## Cl substituted at Si sites of the B20 CoSi(001)/Ru(0001) coincidence interface, Γ = 1/0.96 atoms/nm², 5:15 interface supercell, twisted by 11.6°, Ru lattice strained 2.5% and -1.4%
RPBE results
remark: not checked against measurements; an idealized interface, with no sites tried inside the Ru; the interface was relaxed in a higher electronic state
segregation energy from a substitutional site in bulk CoSi (negative if bound) (most stable site): -1.35 eV